{"formula": "Cs₂TiPCl", "sg": "P-6m2", "case": "(11-20) surface plane, 8.5-Å-thick slab", "xc": "PBEsol", "surface energy γ [J m-2]": -0.05}